DFT results

Compound, Symmetry, Case, Method, Remark, Result
B-niobium pentoxide, #15, substitutional Ru on the Nb site (Ru_{Nb}), DD-RSH-CAM, less sure for a partly filled d or f shell; a charge may not be stable, transition level above valence band (+3/+2) 0.05 eV
a-In-Zn-O (cation ratio In:Zn = 1:1), -, "In atom (with a share of the trapped electrons; neighbours O at 2.11, 2.14, 2.26 and 2.46 Å; nearest metal In at 2.83 Å; 1.69 Å from the defect) at an O vacancy with one H 4.6 Å away (charge -1; as H on metal; the missing O was bonded to 3 In and 1 Zn; the metals nearest to the vacant site are In at 1.7 Å, In at 2.3 Å, In at 2.5 Å, In at 2.5 Å and Zn at 3.5 Å)", LAK on r²SCAN geometries, "such values missed their lab check, which had only other elements; a learned potential made the glass; it may ionize in a larger cell; metals trap two of the electrons, and in HSE06 such forms are almost never as stable as charge +1", quadrupole coupling C_Q of ¹¹⁵In -168 MHz; field-gradient asymmetry η 0.67
F-covered bixbyite In₂O₃(111) with 3.4 F atoms per nm², -, "reaction In(dmae)2* + F* → In vacancy + InF(dmae)2(g) (dmae = 2-dimethylaminoethoxide) at a top In atom (originally bonded to 3 O and 3 F), surface area of 1.78 nm² per cell", HSE06-D3(BJ)//r²SCAN+rVV10, not checked against measurements; a state may be metastable; crowded by its periodic images, desorption energy of the etch product 5.93 eV
bare monoclinic ZrO2(-111), -, "N atom (bonded to 3 Si, and to Zr of the surface) of intact adsorbed trisilylamine, coverage 0.75 per nm²", PBEsol ΔSCF on r²SCAN+rVV10 geometries, "not checked against measurements; at best metastable, as a reacted form is lower", core-level N 1s binding-energy shift (relative to N bonded to 3 Si in gaseous SiH3(NSi2H6)) -1.45 eV
"restructured, hydroxylated tetragonal-phase SrTiO₃(001) slab, SrO-terminated, with OH bridging pairs of Sr and lattice OH, 0.8 OH per square nanometre swapped for Br", -, "reaction OH(surface) + 1/2 Br2(g) → Br(surface) + 1/2 O2(g) + 1/2 H2(g), surface area of 1.21 nm² per cell", r²SCAN+rVV10, not checked against measurements, mean reaction energy (from zero up to this coverage) 0.69 eV
"grain-boundary Pt in bcc Mo, S3 (111)[11̄0] symmetric tilt boundary", -, one solute per 0.69 nm² of boundary area, r2SCAN, not checked against measurements, free-surface segregation energy from a substitutional site in bulk Mo (negative if bound) (solute left where the cleavage finds it) -1.35 eV
alpha-quartz silica, #154, "Zr–O complex (Zr_{Si}–Oᵢ), spin state with total moment 2 μB for defect charge +2 and 1 μB for defect charge +1", HISS, it has rearranged away from the named sites; one vibration describes it poorly; from an extrapolated curve; such values missed their lab check, "Huang Rhys factor (charge +2, from the geometry of charge +1) 84"
AlN(101̄0) with one OH on each surface Al atom and one H on each surface N atom, -, "surface Al atom (bonded to 3 N, and to 2 F of the adsorbate; 1.6 Å below the adsorbate-free surface's top heavy atom) beside reacted WF6 (turned into F6OW (with O from the slab, on Al)), adsorbate coverage of 1.08 per nm²", r²SCAN ΔSCF on r²SCAN+rVV10 geometries, "its lab check passed, but had no case like this; the surface is metastable, as it has a lower form; its calibration, in a metal, may not carry over; other products may be lower", "core-level Al 2p3/2 binding energy (from the vacuum level of the adsorbate-free surface, calibrated to one measured line) 79.32 eV"
clean Cu(111) surface, -, "Al atom (in AlCl2; bonded to 2 Cl, and to 3 Cu of the surface) of the adsorbed product of the step AlCl3 → AlCl2* + Cl*, adsorbate coverage of 1.14 per nm²", PBEsol ΔSCF on r²SCAN+rVV10 geometries, not checked against measurements; the product may have lower forms, "core-level Al 2p3/2 binding-energy shift (relative to Al bonded to 3 Cl in gaseous AlCl3, after adding the adsorbate-free surface's work function) -3.96 eV"
reaction SiH3CH3* → CH3* + SiH3* on Si-terminated tetragonal WSi2(112) precovered with 4.8 CH3 per nm², -, in-plane cell area 1.24 nm², RPBE//rev-vdW-DF2, "the surface itself rearranges; the layer rearranges into a higher form than its reference, and a lower one may exist; DFT didn't follow the whole path; further bonds break past the saddle", "reverse activation barrier from the separately adsorbed products 1.10 eV; energy of the transition state relative to the gas-phase reactant 2.96 eV; energy of the transition state less that on the clean surface, both relative to the gas 1.36 eV"
an extra Mo atom in amorphous TiSi2O6, -, "charge +3, Fermi level at mid-gap, mean over cells' lowest sites", r2SCAN, not checked against measurements; a learned potential made the glass, solution energy (against bulk Mo) 1.00 eV; solution energy (against a free Mo atom) -4.61 eV
the reaction CoH(PF3)4* → Co(PF3)4* + H* on Si-terminated CoSi2(111) precovered with 2.7 N(CH3)2 per nm², -, 1.49 nm² cell, r²SCAN+rVV10//rev-vdW-DF2, the same calculation in rev-vdW-DF2 missed its lab check on clean surfaces' barriers, "activation barrier from the adsorbed reactant 0.24 eV; energy of the transition state relative to the gas-phase reactant -0.69 eV; energy of the transition state less that on the clean surface, both relative to the gas -1.05 eV"
germanium, -, "Hg at a substitutional site (Hg_{Ge}), at the measured lattice, charge -1, spin 1/2, about Cs symmetry, nucleus: Hg with 4 Ge at 2.50 to 2.59 Å, part of the defect, 2.59 Å from the atom with the most spin", r²SCAN on HSE06 geometries, probably depends on the cell's size; sensitive to the k-mesh, net spin on the atom (in its Voronoi cell) 0.091 electrons
ordered Hf₀.₅Zr₀.₅O₂, #4, "Cr interstitial defect (Crᵢ), ordered phase of the alloy", HSE06, a lower state may be missing; less sure for a partly filled d or f shell; the host's gap may be too narrow; this method missed its lab check, transition level above valence band (+1/-1) 4.60 eV; transition level below conduction band (+1/-1) 1.13 eV; transition level above valence band (-1/-2) 5.09 eV; transition level below conduction band (-1/-2) 0.64 eV
"Ge-doped BAs (F-43m, 3.12% of As sites substituted, 1.1×10²¹ cm⁻³)", -, "neutral dopants in a periodic supercell, undoped r2SCAN lattice parameters, without SOC", HSE06 on r²SCAN geometries, this method missed its lab check, computed change in the band gap on doping (between the host-like band edges) -0.101 eV
CH3O adsorbed on Rh(211) precovered with 1.7 acac per nm², -, "1.78 nm² cell, acac: acetylacetonate", rev-vdW-DF2, -, net Bader charge on the adsorbate -0.42 e; work function change on adsorption -0.06 eV; highest harmonic wavenumber of the adsorbate 2975 cm-1